Calculated properties

formula & symmetry & method & electronic DOS at the Fermi energy [per eV per atom] \\
\hline
Mo₆AlSn & Pm-3, cubic & r2SCAN meta-GGA & 0.55 \\
Ba₄ZnBi₄ & P4₂/nmc, tetragonal & r²SCAN+rVV10 & 0.77 \\